First-principles data

Crystal & Space group & Functional & Result \\
\hline
cubic rubidium calcium iridium hydride (RbCaIrH$_6$) & F-43m, cubic & DFT-r2SCAN & mean Bader charge (Rb) 0.75 e; mean Bader charge (Ca) 1.61 e; mean Bader charge (Ir) 0.01 e; mean Bader charge (H) -0.40 e \\
UAc$_2$Rb$_2$Se$_6$ & C2/m & r2SCAN+rVV10 & mean Bader charge (Rb) 0.81 e; mean Bader charge (Ac) 2.00 e; mean Bader charge (U) 2.02 e; mean Bader charge (Se) -1.27 e \\
LaCu2AlSi & P4/nmm & DFT-r2SCAN & mean Bader charge (La) 1.51 e; mean Bader charge (Cu) -0.99 e; mean Bader charge (Al) 0.97 e; mean Bader charge (Si) -0.51 e \\
tetragonal La$_5$Ru$_2$Ag intermetallic & I4/mcm, tetragonal & DFT-r2SCAN & mean Bader charge (La) 1.00 e; mean Bader charge (Ru) -1.73 e; mean Bader charge (Ag) -1.53 e \\
hexagonal WO$_3$ & P6$_3$/mcm, hexagonal & DFT-r2SCAN & mean Bader charge (W) 3.19 e; mean Bader charge (O) -1.06 e \\
orthorhombic cesium iron selenide (CsFe$_2$Se$_3$) & Cmcm, orthorhombic & r2SCAN+rVV10 & mean Bader charge (Cs) 0.81 e; mean Bader charge (Fe) 0.86 e; mean Bader charge (Se) -0.84 e \\
Hf2NbSn & P4/mmm & DFT-r2SCAN & mean Bader charge (Hf) 0.82 e; mean Bader charge (Nb) -0.42 e; mean Bader charge (Sn) -1.22 e \\
Pt7Al2Sn & I4/mmm & DFT-r2SCAN & mean Bader charge (Pt) -0.82 e; mean Bader charge (Al) 2.26 e; mean Bader charge (Sn) 1.23 e \\